DFT results

PET-OMat-S+D3(BJ) (machine-learned potential) run on Sc2STe2 (Cm), sheet, 1 layer finished: ΔEf = -1.2 eV per atom
SG4 run on CaPb4TeSe4 (I4/m, no. 87) (remark: doubtful: it includes the strain energy of another functional's geometry) finished: ΔEf = -0.7 eV per atom
r2SCAN run on Ba2TiSnO6 (P4/mmm, no. 123) finished: ΔEf = -3.0 eV per atom
PET-OMAD-S (machine-learned potential) run on Ca3Zn2Ge4 (C2/m) finished: ΔEf = -0.5 eV per atom